Computed values

crystal  system  theory  result
Si0.5Ge0.5(100)-(2×1), with one H on each dimer atom, then modified (H replaced by F: 3.3 per nm²)  recoil ejection of SiF from the surface, one run with SiF recoiling as a unit at an initial 7.502 eV along the outward normal, bound to the surface by 3 Si–Ge bonds, its Si starting 1.52 Å below the uppermost atom, 1.22 nm² supercell at 0 K  r2SCAN molecular dynamics  magnetic moment within the SiF's atomic spheres (at 10.3 fs) 0.00 μB; magnetic moment within the SiF's atomic spheres (at 20.8 fs) 0.00 μB; magnetic moment within the SiF's atomic spheres (at 32.8 fs) 0.00 μB; magnetic moment within the SiF's atomic spheres (at 47.8 fs) 0.03 μB; magnetic moment within the SiF's atomic spheres (at 65.8 fs) 0.00 μB; magnetic moment within the SiF's atomic spheres (at 85.3 fs) 0.00 μB
Si(100)-(2×1), with one F on each dimer atom  recoil ejection of SiF from the surface, kick 25° from the outward normal at a random open azimuth to the group SiF as a whole, which has 3 Si-Si bonds to the surface and whose Si lies 1.51 Å below the highest atom, 1.18 nm² cell at 0 K, one trajectory after a recoil of 8.762 eV  r2SCAN molecular dynamics  magnetic moment within the SiF's atomic spheres (at 10.4 fs) 0.00 μB; magnetic moment within the SiF's atomic spheres (at 20.09 fs) 0.00 μB; magnetic moment within the SiF's atomic spheres (at 33.67 fs) 0.00 μB; magnetic moment within the SiF's atomic spheres (at 52.88 fs) 0.00 μB; magnetic moment within the SiF's atomic spheres (at 70.94 fs) 0.00 μB; magnetic moment within the SiF's atomic spheres (at 95.08 fs) 0.00 μB